First-principles data

formula	space group	functional	remark	bulk modulus divided by modulus of rigidity	longitudinal sound velocity v_L [km s⁻¹]	transverse wave speed c_T [km s⁻¹]	average sound velocity [km s⁻¹]	Debye temperature (Θ_D) [K]	minimum lattice contribution to the thermal conductivity [W m-1 K-1]
Cd₂P₃I	C2/c, No. 15	r2SCAN	-	1.81	4.22	2.38	2.65	273	0.60
Sc6CuIn2	P-62m	r2SCAN	metallic, and in good metals electrons carry most of the heat	1.64	5.28	3.06	3.40	359	0.80
Ba₄CoRe₂O₁₂	R3̄m, No. 166	r2SCAN+U	-	2.08	4.89	2.64	2.95	366	0.98
NdPdSb2	P4/nmm	r2SCAN	metallic, and in good metals electrons carry most of the heat	2.25	3.73	1.97	2.20	225	0.50
Fe4S5	P4/n	r2SCAN+rVV10	-	1.59	3.64	2.13	2.36	259	0.59
Ba4InNbO8	Cmmm	r2SCAN	-	2.09	5.33	2.88	3.22	376	0.95
CaLa₂YSb₄	P2/m, No. 10	r2SCAN+rVV10	metallic, and in good metals electrons carry most of the heat	2.33	3.86	2.02	2.26	210	0.43
CdC₁₂N₂H₁₀Br₂	P1̄, No. 2	r2SCAN+rVV10	-	2.35	3.70	1.93	2.15	286	0.83
Ca2Ni3CuGa4	P-4m2	r2SCAN	metallic, and in good metals electrons carry most of the heat	4.36	4.54	1.90	2.15	251	0.71
Zr4Zn	I4/m	r2SCAN	metallic, and in good metals electrons carry most of the heat	2.59	4.55	2.29	2.57	276	0.66
Sc₇SiS₅	Cmcm, No. 63	r2SCAN	metallic, and in good metals electrons carry most of the heat	1.80	7.09	4.01	4.46	502	1.2
Sr₂InVO₆	Fm3̄m, No. 225	r2SCAN	-	2.02	6.95	3.80	4.24	542	1.5
FeTiSbO₆	P4₂nm, No. 102	r2SCAN+U	-	1.99	8.12	4.46	4.97	667	1.9
Cs3VS4	Pnma	r2SCAN+rVV10	-	2.88	2.86	1.39	1.56	144	0.30
Ag2Au3Zn3	Immm	r2SCAN	metallic, and in good metals electrons carry most of the heat	5.76	3.46	1.30	1.48	174	0.53
Nb₅VRu₂	I4/mmm, No. 139	r2SCAN	metallic, and in good metals electrons carry most of the heat	2.67	5.97	2.98	3.35	394	1.0
Lu3Ga5O12	Ia-3d	r2SCAN	-	1.98	6.24	3.43	3.82	507	1.4
Mg₂NiIn₈	P4/mmm, No. 123	r2SCAN	metallic, and in good metals electrons carry most of the heat	4.10	3.19	1.37	1.55	162	0.41
Sc₆VBi₂	P6̄2m, No. 189	r2SCAN	metallic, and in good metals electrons carry most of the heat	1.54	4.65	2.74	3.04	314	0.68
TlNdMo2O8	P4/nnc	r2SCAN	-	1.82	3.95	2.22	2.48	294	0.74
Ir₂AgZn₃	Cmmm, No. 65	r2SCAN	metallic, and in good metals electrons carry most of the heat	2.56	4.53	2.30	2.57	318	0.87
ScTaP	Pnma, No. 62	r2SCAN	metallic, and in good metals electrons carry most of the heat	1.53	5.93	3.50	3.88	450	1.1
Gd₂B₅	P2₁/c, No. 14	r2SCAN	metallic, and in good metals electrons carry most of the heat	1.32	6.12	3.76	4.15	528	1.4
Sc₂InAl₂	Cmmm, No. 65	r2SCAN	metallic, and in good metals electrons carry most of the heat	1.45	6.03	3.62	4.00	440	1.0